Computed values

crystal; space group; system; theory; remark; ΔE_sub [eV]
A15 Nb₃Bi; -; Sb-on-Bi substitution, 1 out of 8; BEEF-vdW; doubtful: it includes the strain energy of another functional's geometry; -1.3
MgCdHg3Te5; Cm; As substituting for Te (next to 3 Cd and 1 Hg), 1 in 15; hybrid DFT (HSE06); -; 1.7
AlN; R3m, no. 160; As-on-N substitution (site 2 of 5), 1 out of 35; DFT (PBEsol); doubtful: two programs disagree under PBEsol; 5.3
Hf2ZrSnSe8; P3m1; In substituting for Sn, 1 in 4; r²SCAN+rVV10; doubtful: it includes the strain energy of another functional's geometry; 0.3
CdSe; Fm3̄m, no. 225; Li-on-Cd substitution, 1 out of 16; MS1; doubtful: it includes the strain energy of another functional's geometry; -0.6
SrGa2B2O7; R32; Ge substituting for B, 1 in 8; optPBE-vdW; doubtful: it includes the strain energy of another functional's geometry; 3.7
Au₂AgIn₂Sn; P4̄m2, no. 115; Bi-on-Sn substitution, 1 out of 4; vdW-DF2; doubtful: it includes the strain energy of another functional's geometry; 0.2
Ba3Cu4P4; P-3m1; Zr substituting for Ba (site 2 of 2), 1 in 9; hybrid DFT (HSE06); -; -0.8
Pd3NiGe4; Pm; Sn substituting for Ge (next to 2 Ge, 2 Ni and 4 Pd), 1 in 16; rev-vdW-DF2; doubtful: it includes the strain energy of another functional's geometry; 0.3
NiZnAl₄; Fddd, no. 70; Sn-on-Al substitution, 1 out of 16; AM05; doubtful: it includes the strain energy of another functional's geometry; 0.3
SnPtS₂Te₂; P3m1, no. 156; Br-on-S substitution (site 1 of 2), 1 out of 8; vdW-DF3-opt1; doubtful: it includes the strain energy of another functional's geometry; -0.4
SrSn₄; C2/c, no. 15; Pb-on-Sn substitution (11-fold site), 1 out of 24; DFT (LDA); doubtful: it includes the strain energy of another functional's geometry; 0.1
V₃MnIr₄; Cmmm, no. 65; Ru-on-Ir substitution (site 2 of 2), 1 out of 16; DFT (r2SCAN); doubtful; 0.6
L10 AuCu; P4/mmm; Sc substituting for Cu, 1 in 16; vdW-DF3-opt1; doubtful: it includes the strain energy of another functional's geometry; -1.8
ordered Ge₀.₁₂₅Si₀.₈₇₅; R3̄m, no. 166; Sb-on-Si substitution (next to 6 Si), 1 out of 28; optB88-vdW; doubtful: it includes the strain energy of another functional's geometry; 0.2
Ta₂NbWSi₈; P2/m, no. 10; Hf-on-Ta substitution (site 2 of 2), 1 out of 8; PET-OMat-S (machine-learned potential); -; 0.4
In₂Al₅P₃As₄; R3m, no. 160; S-on-As substitution (site 3 of 4), 1 out of 12; SOGGA11; doubtful: it includes the strain energy of another functional's geometry; 0.4
TiNi₄Al₅; P4/mmm, no. 123; Co-on-Ni substitution (site 2 of 2), 1 out of 16; hybrid DFT (HSE06); doubtful: it includes the strain energy of another functional's geometry; 0.9
SrCu₃O₄; Pm3̄n, no. 223; Sb-on-Cu substitution, 1 out of 12; BEEF-vdW; -; -0.7
VMoPtNi; Pmmm, no. 47; Nb-on-vanadium substitution, 1 out of 8; hybrid DFT (HSE06); -; 0.0
RbKAuSb; Amm2; Si substituting for Sb (10-fold site), 1 in 8; DFT (PBEsol); -; 1.6
ScRhNiSi3; C2/m; Sn substituting for Si (3-fold site), 1 in 24; vdW-DF-cx; doubtful: it includes the strain energy of another functional's geometry; 0.9
Ag₄Zn; C2/m, no. 12; Mg-on-Zn substitution, 1 out of 7; hybrid DFT (HSE06); -; -0.4
A15 Nb₃Ge; -; Pb-on-Ge substitution, 1 out of 8; DFT (PBEsol); -; 1.6
Ca₂Au₂PSb; P3m1, no. 156; Bi-on-Sb substitution, 1 out of 9; SOGGA11; doubtful: it includes the strain energy of another functional's geometry; 0.6
tetragonal VIr; -; Ta-on-vanadium substitution, 1 out of 16; r²SCAN+SOC; doubtful: it includes the strain energy of another functional's geometry; -0.3
orthorhombic CaTiO₃; -; Zn-on-Ca substitution, 1 out of 8; DFT (r2SCAN); doubtful: it includes the strain energy of another functional's geometry; 4.4
antiperovskite Ni₃InN; -; Zn-on-In substitution, 1 out of 8; optB88-vdW; doubtful: it includes the strain energy of another functional's geometry; -0.3
CaLa₂HfO₆; R3, no. 146; Sb-on-Hf substitution, 1 out of 4; DFT (PBEsol); -; 7.2
Ba₃LaTa₂O₉; P3̄m1, no. 164; Ti-on-Ta substitution, 1 out of 6; DFT (PBEsol); -; -1.4
NbW₂MoS₈; P1, no. 1; Cr-on-W substitution (site 1 of 2), 1 out of 6; HSE06+D3(BJ); doubtful: it includes the strain energy of another functional's geometry; 1.7
V₅B₂Ge; Fmmm, no. 69; Zn-on-Ge substitution, 1 out of 4; DFT (r2SCAN); -; 2.2